First-principles data

With OFR2, we obtain for LaPt4Zn [No. 65] a density of states within about 0.4 eV of the Fermi level of 0.424 states/eV per atom.
With HSE06 hybrid DFT, we obtain for V3Cu(010) surface [No. 65] (3.9 Å thin film) a work function of 4.2 eV.
With DFT (PBEsol), we obtain for the point defect Pb_{Cu} in stannite Cu2HgSiTe4 [No. 121] (substituted fraction x = 1/10) a substitution energy of 1.2 eV.
With BEEF-vdW, we obtain for the point defect V_{Al}^{0} (12-fold site) in CoAl3 [No. 63] (24-atom supercell) a density of states within about 0.4 eV of the Fermi level of 0.423 states/eV per atom, a spin polarisation near the Fermi level of -1.65 %, a net spin moment of the cell of 0.296 μB and a largest spin moment on one atom of 0.203 μB.
With SevenNet-0 (machine-learned potential), we obtain for N substituting for Se in stannite Cu2CdSnSe4 [I-42m] (1 in 16) a substitution energy of 2.1 eV.
With r2SCAN meta-GGA, we obtain for Ru4CoAu4 [No. 139] (remark: doubtful: the run may have ended in a false, metastable or unconverged electronic or spin state) a density of states within about 0.4 eV of the Fermi level of 1.259 states/eV per atom, a spin polarisation near the Fermi level of 7.38 % and a largest spin moment on one atom of 0.786 μB.
With r2SCAN meta-GGA, we obtain for Re substituting for In in zinc-blende InAs [F-43m] (3.7% Re) (remark: doubtful) a net spin moment of the cell of 0.250 μB and a largest spin moment on one atom of 0.139 μB.
Calculations on Se substituting for S (site 1 of 4) in TaSn3S8 [P2/m] (1 in 16) with AM05 yield a density of states within about 0.4 eV of the Fermi level of 0.173 states/eV per atom.
Calculations on a neutral C interstitial in TaV2W3 [P4/mmm] (24-atom cell, from the pure elements) with r2SCAN meta-GGA yield a formation energy of -0.5 eV.
Calculations on the point defect Sb_{Bi} in Pd5ZnBi [No. 123] (substituted fraction x = 1/4) with mBEEF yield a density of states within about 0.4 eV of the Fermi level of 0.523 states/eV per atom.
Calculations on the point defect Ti_{Ge} in perovskite ZnGeO3 [No. 62] (substituted fraction x = 1/8) with r²SCAN+D3(BJ)-ATM yield a substitution energy of -4.6 eV.
Calculations on ZrSn2PtS8 [No. 12] with rev-vdW-DF2 yield a computed widest gap near the Fermi level of 0.577 eV and a computed gap between filled and empty levels of 0.577 eV.
Calculations on Fe4NiGa2 [No. 12] with SOGGA11 yield a magnetic moment of 1.1 μB/atom.
With SCAN, we obtain for SrGa2S4 [I422] a hole mass (harmonic mean over directions) of 0.862 m_e.
Calculations on CaMgSb(100) surface [No. 139] (8.8 Å thin film) with r2SCAN meta-GGA (remark: doubtful: the gap is so narrow that the bands may be crossed or inverted) yield a computed smallest direct gap of 0.372 eV.
With DFT (PBEsol), we obtain for the point defect V_{Nb}^{0} (site 3 of 3) in Nb7Pt [No. 166] (Pt-rich environment, 32 atoms per supercell) a formation energy of 3.3 eV.
With WC, we obtain for the (100) surface of FeCo5Ni2 [I4/mmm] (5.2 Å film) a work function of 4.4 eV.
Calculations on the point defect V_{S}^{0} (next to 2 Sn and 1 Th) in Rb2ThSnS4 [No. 10] (32 atoms per supercell, pure elements as reference) with DFT (PBEsol) yield a formation energy of 3.6 eV.
Calculations on Ba6AlGa3Ge2Si2 [P1] with DFT (PBEsol) yield a density of states within about 0.4 eV of the Fermi level of 0.498 states/eV per atom and an energy of mixing from Ba3Al2GeSi and Ba3Ga2GeSi in the C2/c structure of -0.478 meV/atom.
Calculations on the (100) surface of Mg6AuZn [I4/mmm] (6.8 Å film) with DFT (PBEsol) yield a work function of 3.8 eV.
With HSE06 hybrid DFT, we obtain for TiPdSi(10-10) surface [No. 189] (14.7 Å thin film) a computed band gap of 0.0 eV.
Calculations on the (110) surface of CoPtCu2 [P4mm] (3.8 Å film) with HISS (remark: doubtful: it includes the strain energy of another functional's geometry) yield a surface energy of 1.7 J/m2.
With DFT (PBEsol), we obtain for the point defect V_{Al}^{0} (site 5 of 5) in In3Al5P6Sb2 [No. 8] (48 atoms per supercell, pure elements as reference) a formation energy of 4.2 eV.
Calculations on AgHg2BSe4(100) surface [No. 82] (8.6 Å thin film) with r²SCAN+D4 yield an electron affinity of 4.2 eV.
Calculations on the point defect Sb_{P} in Y4PSe2S [No. 10] (substituted fraction x = 1/4) with v2-sregTM yield a density of states within about 0.4 eV of the Fermi level of 0.394 states/eV per atom.
With DFT-LDA, we obtain for LuZnSn2(100) surface [No. 129] (8.5 Å thin film) (remark: doubtful: it includes the strain energy of another functional's geometry) a surface energy of 1.1 J/m2.
With r2SCAN meta-GGA, we obtain for NbCrSi [P-62m] a computed band gap of 0.0 eV.
With DFT-LDA, we obtain for the point defect V_{In}^{0} (next to 3 N) in In4N2PAs [No. 156] (32 atoms per supercell, pure elements as reference) (remark: doubtful: it includes the strain energy of another functional's geometry) a formation energy of 4.1 eV.
Calculations on the point defect Zr_{Sc} (site 2 of 2) in Y2Sc2GaN5 [No. 160] (substituted fraction x = 1/6) with r²SCAN+rVV10 (remark: doubtful: it includes the strain energy of another functional's geometry) yield a substitution energy of -0.2 eV.
Calculations on the point defect V_{Te}^{0} (site 3 of 7) in Cd6HgTe7 [No. 160] (42 atoms per supercell, pure elements as reference) with DFT-LDA (remark: doubtful: it includes the strain energy of another functional's geometry) yield a formation energy of 3.2 eV.
With DFT (PBEsol), we obtain for Mg substituting for Ti in TiAl2 [I41/amd] (5% Mg) a density of states within about 0.4 eV of the Fermi level of 0.456 states/eV per atom.
Calculations on the point defect H_{i}^{0} in MoMnCo2 [No. 123] (32 atoms per supercell, pure elements as reference) with MACE-MPA-0 (machine-learned potential) yield a formation energy of -0.3 eV.